compound; symmetry; system; functional; result
NaLi6BiO6; No. 166; -; PBE; "lowest ω_opt(Γ) (< 0 if imaginary) -93.13 cm⁻¹; average ε_∞ 3.872; polarization-averaged long-wavelength refractive index 1.968"
Cd4SSeTe2; No. 6; pressure: 1 GPa; MACE-MPA-0 (machine-learned potential); lowest ω_opt(Γ) (< 0 if imaginary) 26.92 cm⁻¹
Al5P3As2; No. 160; -; PBE; "lowest ω_opt(Γ) (< 0 if imaginary) 60.30 cm⁻¹; average ε_∞ 8.633"
MgTl2As2; No. 166; lattice fixed to that of MgAl2As2; PBE; lowest ω_opt(Γ) (< 0 if imaginary) 39.76 cm⁻¹
Au5Pd3Sn8; No. 164; -; PET-OMat-S (machine-learned potential); lowest ω_opt(Γ) (< 0 if imaginary) 22.68 cm⁻¹
NiAg; R-3m; -; PBEsol; lowest ω_opt(Γ) (< 0 if imaginary) 114.8 cm⁻¹
TiN; -; +3% [001] uniaxial strain; GFN1-xTB (tight binding); lowest ω_opt(Γ) (< 0 if imaginary) 213.4 cm⁻¹
GeSiO4; Cmmm; +3% biaxial strain in the (001) plane; r2SCAN; "lowest ω_opt(Γ) (< 0 if imaginary) 203.8 cm⁻¹; average ε_∞ 3.658"
Bi2Te2Se; No. 166; (0001) biaxial strain, ε_∥ = -4.5%, ε_⊥ = 0; GFN1-xTB (tight binding); lowest ω_opt(Γ) (< 0 if imaginary) 54.43 cm⁻¹
RuSi; No. 187; -; PBE; lowest ω_opt(Γ) (< 0 if imaginary) 270.9 cm⁻¹
Sn5STe4; I4/mmm; -; PET-OMAD-S (machine-learned potential); lowest ω_opt(Γ) (< 0 if imaginary) -99.31 cm⁻¹
Li2SbOF5; P31; -; SevenNet-l3i5+D3(BJ) (machine-learned potential); lowest ω_opt(Γ) (< 0 if imaginary) 64.06 cm⁻¹
TiSiC2; No. 160; -; r²SCAN+D3(BJ)-ATM; lowest ω_opt(Γ) (< 0 if imaginary) 179.5 cm⁻¹
WSeTe; No. 160; -; PBE+D3(BJ); lowest ω_opt(Γ) (< 0 if imaginary) 140.3 cm⁻¹
GeSi5; No. 44; pressure: 2 GPa; GFN1-xTB (tight binding); lowest ω_opt(Γ) (< 0 if imaginary) 96.66 cm⁻¹
Cu2GaAlO4; No. 164; (10-10) biaxial strain, ε_∥ = +3.6%, ε_⊥ = 0; MACE-MPA-0 (machine-learned potential); lowest ω_opt(Γ) (< 0 if imaginary) 66.36 cm⁻¹